PET-OMat-S (machine-learned potential) gives the point defect Ca_Mg (site 6 of 6) in Cu1 Mg4 Y1 [Cmmm, no. 65] (1 of 32 replaced) a substitutional energy of 0.26 eV.

PBEsol gives the point defect Si_P (site 2 of 2) in Li1 O7 P2 Ti1 [P2_1, no. 4] (1 of 8 replaced) (remark: doubtful: the cell isn't fully relaxed) a substitutional energy of -2.46 eV.

r2SCAN gives Hg substituting for Au (10-fold site) in PdAu6 [P4/mmm] (1 in 24) a substitutional energy of -0.18 eV.

PBEsol predicts that the point defect Nb_Mo (site 2 of 3) in Mo3 S7 Te1 W1 [Pm, no. 6] (1 of 12 replaced) (remark: doubtful: it includes the strain energy of another functional's geometry) has a substitutional energy of -0.46 eV.

PBEsol predicts that the point defect Ni_Al in Al2 As4 Sr3 [C2/c, no. 15] (1 of 8 replaced) has a substitutional energy of 1.97 eV.

PBEsol gives the point defect In_Au (next to 10 Au and 2 Sn) in ζ′-Au5Sn (1 of 20 replaced) (remark: doubtful) a substitutional energy of -0.39 eV.

r²SCAN+rVV10 gives V substituting for Pt in PtTe [R-3m] (1 in 14) a substitutional energy of 0.46 eV.

SevenNet-0 (machine-learned potential) gives a substitutional vanadium impurity at the Nb site in Ge8 Nb1 Ti3 [C222, no. 21] (1 of 4 replaced) a substitutional energy of 0.61 eV.

HSE06 predicts that the point defect Co_Si (site 3 of 6) in C1 Ge1 Si3 [R3m, no. 160] (1 of 18 replaced) has a substitutional energy of 0.74 eV.

PBEsol predicts that the point defect Ga_Al in Al1 Fe1 Hf1 Pt1 [F-43m, no. 216] (1 of 8 replaced) has a substitutional energy of 0.49 eV.

PET-OMAD-S (machine-learned potential) predicts that the point defect Sn_Ga (12-fold site) in Ga5 Ir1 Zr3 [P31m, no. 157] (1 of 15 replaced) has a substitutional energy of 0.74 eV.

PBEsol predicts that the point defect Mn_Ru in Os1 P4 Ru1 [P2/m, no. 10] (1 of 8 replaced) has a substitutional energy of 0.69 eV.

r²SCAN+SOC gives Au substituting for Pd (site 1 of 4) in LaHf2Pd9 [P4/mmm] (1 in 18) (remark: doubtful: it includes the strain energy of another functional's geometry) a substitutional energy of 0.70 eV.

TM gives the point defect W_Nb (site 3 of 5) in As1 Nb2 P1 [C2, no. 5] (1 of 16 replaced) (remark: doubtful: it includes the strain energy of another functional's geometry) a substitutional energy of 1.40 eV.

PET-MAD-S 1.6 (machine-learned potential) predicts that the point defect Ge_Sn (next to 1 Pt and 1 Sn) in Pt1 Sn3 Sr3 [P-1, no. 2] (1 of 12 replaced) has a substitutional energy of 0.15 eV.

AM05 gives the point defect Hg_Ga (site 4 of 5) in As3 Ga5 In1 Sb3 [P1, no. 1] (1 of 20 replaced) (remark: doubtful: it includes the strain energy of another functional's geometry) a substitutional energy of 0.92 eV.

LDA predicts that the point defect P_Ge (next to 1 Ge, 1 Si and 2 Sn) in Ge3 Si4 Sn3 [Cm, no. 8] (1 of 9 replaced) (remark: doubtful: it includes the strain energy of another functional's geometry) has a substitutional energy of 0.36 eV.

PET-OMAD-S (machine-learned potential) gives the point defect Zn_Cu (next to 4 As and 6 Cu) in As2 Ca1 Cu4 [R-3m, no. 166] (1 of 16 replaced) a substitutional energy of 0.06 eV.

PBEsol predicts that the point defect Ge_Nb in double perovskite Sr2InNbO6 [P2_1/c, no. 14] (1 of 4 replaced) has a substitutional energy of 6.07 eV.

LDA gives the point defect As_Se in Cd3 Mg1 Se4 [P-43m, no. 215] (1 of 16 replaced) (remark: doubtful: it includes the strain energy of another functional's geometry) a substitutional energy of 2.26 eV.

r2SCAN predicts that the point defect Sb_S (4-fold site) in Ba2 Cu3 S6 V1 [C2/c, no. 15] (1 of 12 replaced) has a substitutional energy of 2.45 eV.

PBEsol gives Sb substituting for Bi in Mg2ScBiO6 [R3] (1 in 4) a substitutional energy of -2.27 eV.

HSE06 predicts that S substituting for I (site 2 of 2) in Na5BrI4 [I4/mmm] (1 in 12) has a substitutional energy of 2.45 eV.

r²SCAN+D4 predicts that the point defect Se_C in Al4 C1 O4 [Cmc2_1, no. 36] (1 of 6 replaced) has a substitutional energy of 4.20 eV.

SevenNet-l3i5 (machine-learned potential) predicts that the point defect Ba_Eu in Eu1 In1 Pt4 [F-43m, no. 216] (1 of 4 replaced) has a substitutional energy of 1.13 eV.

HSE06 predicts that the point defect Ba_La in Al1 La1 Pd4 [Cmmm, no. 65] (1 of 6 replaced) has a substitutional energy of 1.25 eV.

GAM predicts that the point defect As_Se in Cu2 Hg1 Se1 Sn1 Te3 [Cm, no. 8] (1 of 4 replaced) (remark: doubtful: it includes the strain energy of another functional's geometry) has a substitutional energy of 0.93 eV.

r2SCAN gives the point defect S_Si in Ba1 Si2 [P4_332, no. 212] (1 of 32 replaced) (remark: doubtful: it includes the strain energy of another functional's geometry) a substitutional energy of -0.75 eV.

r²SCAN+rVV10 predicts that the point defect Hf_Zr in C6 Mo1 Si4 Zr1 [Pmm2, no. 25] (1 of 4 replaced) has a substitutional energy of -0.16 eV.

PBEsol predicts that the point defect Cu_Ni in Ni3 Ta1 [Pm-3n, no. 223] (1 of 24 replaced) has a substitutional energy of 0.25 eV.

BEEF-vdW predicts that the point defect Ti_Sc in Ba3 O9 Sc2 Zr1 [P-3m1, no. 164] (1 of 4 replaced) (remark: doubtful: it includes the strain energy of another functional's geometry) has a substitutional energy of -1.49 eV.

PBEsol predicts that the point defect Ge_Sn in O6 Sn1 Sr4 [R-3c, no. 167] (1 of 4 replaced) has a substitutional energy of -0.21 eV.